First-principles data

RhZr3Te3 (P63/m, #176) / r2SCAN+rVV10 / density: 6.19 g/cm³ / energy above competing phases: 231 meV/atom / cohesive energy: 5.26 eV/atom / states at Fermi level: 0.68 per eV per atom
Cs2PdI2Br4 (I4/mmm, #139) / r2SCAN+rVV10 / density: 4.99 g/cm³ / energy above competing phases: -9 meV/atom / cohesive energy: 2.77 eV/atom
K2AgAs (Cmcm, #63) / r2SCAN+rVV10 / density: 3.74 g/cm³ / energy above competing phases: -40 meV/atom / cohesive energy: 2.51 eV/atom
Mo3AlSi5 (C2, #5) / DFT-r2SCAN / density: 6.19 g/cm³ / energy above competing phases: -1 meV/atom / cohesive energy: 5.33 eV/atom / states at Fermi level: 0.24 per eV per atom
Sr2IrB (Cmce, #64) / DFT-r2SCAN / density: 5.65 g/cm³ / cohesive energy: 4.62 eV/atom / states at Fermi level: 0.66 per eV per atom
ZrCu2Zn (Fm-3m, #225) / r2SCAN+rVV10 / density: 8.15 g/cm³ / energy above competing phases: -2 meV/atom / cohesive energy: 4.23 eV/atom / states at Fermi level: 0.30 per eV per atom
Cu6Sb (P4/mmm, #123) / DFT-r2SCAN / density: 8.59 g/cm³ / cohesive energy: 3.61 eV/atom / states at Fermi level: 0.321 per eV per atom; vs expt.: Cu6Sb (horsfordite): density 8.812 g/cm³
TiCrB4 (Immm, #71) / DFT-r2SCAN / density: 4.85 g/cm³ / energy above competing phases: 23 meV/atom / cohesive energy: 6.20 eV/atom / states at Fermi level: 0.19 per eV per atom
Re2Al (I4/mmm, #139) / DFT-r2SCAN / density: 15.56 g/cm³ / energy above competing phases: -61 meV/atom / states at Fermi level: 0.46 per eV per atom
plumbous iodide (P21/c, #14) / r2SCAN+rVV10 / density: 6.42 g/cm³ / energy above competing phases: 25 meV/atom / cohesive energy: 2.71 eV/atom; vs expt.: PbI2 (P-3m1): cohesive energy 139.7 kcal/mol, or 2.019 eV per atom; PbI2 (hexagonal (brucite type), P-3m1): density 6.16 g/cm³
Na3Li4Cu10 (P4/mmm, #123) / DFT-r2SCAN / density: 4.12 g/cm³ / energy above competing phases: 64 meV/atom / states at Fermi level: 0.35 per eV per atom
Na5Sb2H (Amm2, #38) / DFT-PBEsol / density: 2.63 g/cm³